Calculations on P-doped 3C-SiC (F-43m) with 3.7% of the Si sites substituted (1.8×10²¹ cm⁻³) (periodic dopants in charge state q = 0, undoped lattice parameters from r2SCAN, w/o SOC) with r2SCAN meta-GGA (remark: the same calculation in HSE06 missed its lab check) yield a computed change in the band gap on doping (between the host-like band edges) of -0.025 eV.
Calculations on the bond scission of adsorbed SiH₂Cl that gives SiHCl* and H* on iridium (111) with optB88-vdW//rev-vdW-DF2 (remark: the same calculation in rev-vdW-DF2 missed its lab check; the saddle is mainly another motion than the bond's breaking) yield an activation barrier from the adsorbed reactant of 0.10 eV.
With rev-vdW-DF2, we obtain for the bond scission step Si(CH₃)(OC(CH₃)(CHC(CH₃)(O)))(a) → SiOC(CH₃)(CHC(CH₃)(O))(a) + CH₃(a) on the Co(0001) facet (remark: not checked against measurements) a reaction energy (each species adsorbed separately) of 0.68 eV.
Calculations on the 13 non-hydroxyl O atoms (those within 4 Å of the defect) at interstitial H (charge -1; as a hydroxyl; nearest metals Ga at 2.4 Å, Ga at 2.5 Å, Ga at 2.7 Å, In at 2.8 Å and Ga at 2.9 Å) in amorphous InGaZnO4 with r2SCAN meta-GGA (remark: not checked against measurements; a learned potential made the glass; it may ionize in a larger cell; metals trap two of the electrons, and in HSE06 such forms are almost never as stable as charge +1; without the cell's charged background, about 0.2 eV higher per unit of positive charge) yield a mean initial-state O 1s binding-energy shift (relative to the same atoms without the defect) of 0.02 eV.
With r2SCAN on r2SCAN+rVV10 geometries, we obtain for 2H-WSe2 (P63/mmc) with Ta on 3.12% of the W sites (5.0×10²⁰ cm⁻³) (bulk layered crystal, periodic array of neutral dopants, at the undoped r2SCAN+rVV10 lattice, no spin-orbit coupling) (remark: the same calculation in HSE06 missed its lab check; the sampled k-points may miss some valleys) an optical effective mass of the holes of 0.917 m_e and a unscreened plasma energy of 0.870 eV.
With HSE06 hybrid DFT, we obtain for Cu_Sn in free-standing monolayer 1T-SnS₂ (remark: a lower bound, as the guest's own compounds aren't counted; not checked against measurements) a formation energy when neutral (Sn-rich, with Cu from fcc Cu) of 2.76 eV and a formation energy when neutral (S-rich, with Cu from fcc Cu) of 1.40 eV.
Calculations on a near-interfacial C_i defect in the SiO₂-on-4H-SiC(112̄0) structure (4.7 Å into the amorphous SiO2 from interface 1, bonded to 2 O + 1 Si at charge +2, bonded to 1 O + 2 Si at charge -2, Fermi level at the VBM of 4H-SiC, against graphite) with r2SCAN meta-GGA (remark: one site in one model; not converged with the cell's size; not checked against measurements) yield a formation energy (charge -1) of 6.78 eV and a formation energy (charge -2) of 9.89 eV.
Calculations on splitting of molecularly adsorbed P2 into 2 P adatoms on Al/Ir-terminated IrAl(110) with harmonic transition-state theory on RPBE//rev-vdW-DF2 (remark: an adsorbate's atoms are at most weakly bonded to each other; no saddle, and the path may rise further) yield a log10 of the forward rate constant in s⁻¹ (200 °C) of 12.2, a log10 of the forward rate constant in s⁻¹ (300 °C) of 12.3 and a log10 of the forward rate constant in s⁻¹ (400 °C) of 12.3.
Calculations on the reaction HfI4 → HfI3* + I* at a full inhibitor layer of butanethiol (bound by BuSH → C4H9* + S* + ½ H2; 2.7 per nm²) on W (110), bare (supercell area 1.48 nm², p_gas = 10 Pa) with transition-state theory on optB88-vdW//r2SCAN+rVV10 (remark: not checked against measurements; from a constrained structure, not a true saddle; the inhibitors move aside, over an unknown barrier; the product can fall back, so it assumes a further step that takes 1 s; the top may be a constrained point on the way into the layer; with estimated vibrations) yield a log10 of the net rate per site in s⁻¹, ignoring competing reactions (150 °C) of -0.7, a log10 of the net rate per site in s⁻¹, ignoring competing reactions (250 °C) of -2.4 and a log10 of the net rate per site in s⁻¹, ignoring competing reactions (350 °C) of -4.3.
Calculations on a C atom (bonded to 3 H and C; one of 2 alike) of intact adsorbed iPrOH on clean (100)-oriented TiN surface (coverage 0.86 × 10¹⁴ cm⁻²) with r2SCAN+rVV10 yield a bond length C-H of 1.09 Å, a bond length C-C of 1.51 Å and a height above the adsorbate-free surface's top heavy atom of 3.4 Å.
Calculations on the reaction Ru(CH3NC(CH3)NCH2)(Me-amd)(CO)2* → Ru(Me-amd)(CO)2* + CH3NC(CH3)NCH2* on Ru(10-15) (Me-amd: N,N'-dimethylacetamidinate) with harmonic transition-state theory on rev-vdW-DF2 (remark: this method missed its lab check on barriers; further bonds break past the saddle) yield a log10 of the forward rate constant in s⁻¹ (200 °C) of 7.6, a log10 of the forward rate constant in s⁻¹ (300 °C) of 8.5, a log10 of the forward rate constant in s⁻¹ (400 °C) of 9.1 and a log10 of the backward rate constant in s⁻¹ (300 °C, per site at unit coverages) of -5.9.
Calculations on the gas-phase EI fragmentation GeFI + e⁻ → [GeF]⁺ + I + 2e⁻ with B2GP-PLYP-D3(BJ)//ωB97X-D3(BJ) (remark: not checked against measurements) yield a thermochemical threshold energy at 0 K of 10.37 eV.
With HSE06 on r2SCAN+rVV10 geometries, we obtain for a Pca2_1 ZrO₂ (001) slab in vacuum (6 cation layers) (spontaneous polarization along c, (1×2) supercell, 1 O²⁻/53 Å² shifted from the − face to the + face) (remark: not checked against measurements; the k-mesh can miss a band edge) an electron affinity (from the bulk band edge, polarization's positive face) of 2.66 eV and an electron affinity (from the bulk band edge, polarization's negative face) of 3.24 eV.
Calculations on a Pca2_1 HfO₂ (001) slab in vacuum (3 cation layers) (spontaneous polarization along c, (1×2) supercell, 1 O²⁻/52 Å² shifted from the − face to the + face) with LDA on r2SCAN+rVV10 geometries (remark: not checked against measurements; it may have no barrier to the lower form; only metastable) yield a surface energy (mean of both faces) of 2.24 J/m², an energy relative to the bulk monoclinic (P21/c) phase of 1267.9 meV per cation, an energy change from the bare film (per pair of charges put on the faces, negative if favorable) of -2.053 eV and a vacuum level at the polarization's positive face minus that at its negative face of 0.69 eV.
Calculations on the surface reaction CHCCHCHCHO(ads) + O(ads) → CHCCHCHCO(ads) + OH(ads) on Mo(110) with harmonic transition-state theory on rev-vdW-DF2 (remark: this method missed its lab check on barriers) yield a log10 of the forward rate constant in s⁻¹ (200 °C, per site at unit coverages) of -0.9, a log10 of the forward rate constant in s⁻¹ (300 °C, per site at unit coverages) of 1.6, a log10 of the forward rate constant in s⁻¹ (400 °C, per site at unit coverages) of 3.4 and a log10 of the backward rate constant in s⁻¹ (300 °C, per site at unit coverages) of 5.8.
Calculations on the Cᵢ-Zn_Si complex in diamond cubic Si [Fd3̄m] (charge -1, spin 1/2, about C2v symmetry, nucleus: Zn with 1 C at 1.94 Å and 2 Si at 2.29 Å, part of the defect, 1.94 Å from the atom with the most spin) with HSE06 hybrid DFT (remark: a lower, rearranged state exists) yield a quadrupole coupling eQVzz/h of ⁶⁷Zn of 71.9 MHz, a field-gradient asymmetry η of 0.06, a net spin on the atom (in its Voronoi cell) of 0.007 electrons, a net s spin on the atom (in its PAW sphere) of -0.005 electrons, a net p spin on the atom (in its PAW sphere) of -0.005 electrons and a net d spin on the atom (in its PAW sphere) of 0.020 electrons.
With RPBE//rev-vdW-DF2, we obtain for the bond scission of adsorbed OC(O)CC(O)CF₂O that gives CF₂C(O)CC(O)O* and O* on copper (111) an activation barrier from the adsorbed reactant of 1.30 eV.
Calculations on a C atom (bonded to H and 2 C; one of 3 alike) of intact adsorbed pyridine on SiO₂ (amorphous, 4.1 surface F per nm²) (coverage 0.69 × 10¹⁴ cm⁻²) with HSE06 ΔSCF on r2SCAN+rVV10 geometries (remark: its lab check passed, but had no case like this; one small patch, and a learned potential made the glass; the surface is metastable, as it has a lower form) yield a core-level C 1s binding energy (from the vacuum level of the adsorbate-free surface, calibrated to one measured line) of 291.69 eV.
With r2SCAN-D4//ωB97X-D3(BJ), we obtain for the gas-phase dissociation W(CO)4(CNMe) → W(CO)4 + CNMe (CNMe: methyl isocyanide) (remark: not checked against measurements) a bond dissociation energy at 0 K of 2.28 eV.
Calculations on the ligand transfer F* + BCl3 → Cl* + BFCl2, which hands Cl to a top In atom (originally bonded to 6 F) on (011̄2) InF₃ (1.17 nm² surface cell) with ωB97M-V//r2SCAN+rVV10 (remark: not checked against measurements) yield an adsorption energy before reaction (negative if bound) of -1.14 eV, a reaction energy (from the separated reactants to the separated products) of -0.95 eV, a reaction energy (from the separated reactants to the adsorbed products, before desorption) of -1.26 eV and a desorption energy of the gaseous product of 0.31 eV.
With ωB97X-D3(BJ), we obtain for the initial complex of WOF₄ with Al(CH₃)₃ on the gas-phase ligand-exchange pathway to WO(CH₃)F₃ + Al(CH₃)₂F (singlet spin state) a W-F distance (bond that the reaction breaks) of 1.84 Å, a W-F Mayer bond order (bond that the reaction breaks) of 1.06, a Al-C distance (bond that the reaction breaks) of 1.97 Å, a Al-C Mayer bond order (bond that the reaction breaks) of 1.03, a W-C distance (bond that the reaction forms) of 3.77 Å and a W-C Mayer bond order (bond that the reaction forms) of 0.04.
With ωB97M-V/SMD//B3LYP-D4, we obtain for H₃O⁺-assisted hydrolysis of the Zr–N bond of Zr(OH)₃-NH₂ (a model cluster for the oxidized zirconium nitride surface) in water (3 additional explicit water molecules, 1 M etchant, hydrolysis) (remark: this method missed its lab check; includes the metal's uptake of water; the metal may hold too few waters) a Gibbs energy of the reactant complex relative to the separated reactants (25 °C) of -127.4 kJ/mol, a Gibbs energy of the transition state relative to the separated reactants (Zr-N breaks, 25 °C) of -73.1 kJ/mol and a Gibbs energy of the product complex relative to the separated reactants (25 °C) of -112.5 kJ/mol.
With r2SCAN meta-GGA, we obtain for Ir on Si's site in beta-Si3N4 [P63/m] (net spin 2 μB at charge -1 and 1 μB at charge -2) (remark: the spin is unsure; the carrier changes its orbital on the way; other motions may carry the capture; such barriers missed their lab check, and real ones can be far lower) a Marcus capture barrier (electron capture at charge -1) of 0.20 eV.
With ωB97M-V//ωB97X-D3(BJ), we obtain for gaseous Ru(C4H6)(CO)3 (name: (butadiene)tricarbonylruthenium) (remark: not checked against measurements) a vertical ionization energy of 8.30 eV, an adiabatic ionization energy of 7.54 eV, an adiabatic electron affinity (the anion is rearranged) of 0.30 eV and an anion vertical detachment energy (the anion is rearranged) of 2.26 eV.
With GGA-PBEsol, we obtain for a supported Cu_6 cluster on bare RuO₂(110) (lowest-energy flat-lying configuration) (remark: the slab's magnetism may be an artefact) a shortest Cu-Cu distance within the cluster of 2.33 Å, a shortest distance to a surface O atom of 1.91 Å, a net Bader charge on the cluster of 1.95 e, a net Hirshfeld spin moment on the cluster of 0.0 μB and an adhesion energy against the free cluster frozen in this shape (positive if bound) of 9.55 eV.
With GGA-PBEsol, we obtain for wurtzite Al0.67Sc0.33N with Gd on 16.7% of the cation sites (stress-free, one quasi-random Al24Sc16Gd8N48 cell) (remark: not checked against measurements) a lattice constant a of 3.408 Å and a lattice constant c of 5.019 Å.
Calculations on Al(N(CH₃)₂)2(acac)* → Al(N(CH₃)₂)(acac)* + N(CH₃)₂* on the Al/Ni-terminated NiAl(110) surface (acac: acetylacetonate) with rev-vdW-DF2 (remark: this method missed its lab check) yield an activation barrier from the adsorbed reactant of 0.30 eV and an energy of the transition state relative to the gas-phase reactant of -1.77 eV.
Calculations on interstitial O in amorphous In-Ga-Zn oxide (In:Ga:Zn = 1:1:2) (at a site where it rests at charge 0 as a peroxide ion, with O bonded to Ga at 2.13 Å, Zn at 2.16 Å, In at 2.22 Å, and O bonded to Ga at 1.91 Å, Zn at 2.10 Å, Zn at 2.11 Å) with HSE06 hybrid DFT (remark: a learned potential made the glass; not checked against measurements, and a related check on crystals missed; one site in one model; includes a lasting rearrangement of the glass) yield a transition level above valence band (0/-2) of 1.51 eV.
Calculations on an isolated pair of neutral K and Te atoms (lowest electronic state found, relative to the separate atoms) with scalar-relativistic r2SCAN (remark: not checked against measurements) yield an interaction energy (0.6 Å apart) of 1017.1 eV, an interaction energy (0.7 Å apart) of 606.6 eV, an interaction energy (0.8 Å apart) of 384.8 eV, an interaction energy (0.9 Å apart) of 256.6 eV, an interaction energy (1 Å apart) of 175.7 eV and an interaction energy (1.1 Å apart) of 121.6 eV.
With optB88-vdW//rev-vdW-DF2, we obtain for the reaction AlH(acac)* → Al(acac)* + H* on Al-terminated θ-CuAl2(001) (acac: acetylacetonate) (remark: the same calculation in rev-vdW-DF2 missed its lab check; the surface itself rearranges) an activation barrier from the adsorbed reactant of 1.12 eV.
With r2SCAN-D4//PBE0-D3(BJ), we obtain for the gas-phase reaction SnCl3(NH2) → SnCl3 + NH2 (remark: not checked against measurements) a bond dissociation enthalpy at 298 K of 274.1 kJ/mol.
With r2SCAN-D4/SMD//B3LYP-D4 with no outer waters, we obtain for the aqueous conversion of [ReO2(O2)(OH)(H2O)] (roughly octahedral, singlet, ligand bound by 2 O) to [ReO3(HO2)(H2O)] (trigonal bipyramidal, singlet, ligand bound by 1 O, protonated at O) (balanced by liquid water; ligand, in any protonation state: peroxide) (remark: not checked against measurements) a standard Gibbs energy change at 25 °C of 9.0 kJ/mol.